DFT results

When oP10-chromium tetraboride is calculated with DFT (PBE), the formation enthalpy is -0.31 eV/atom.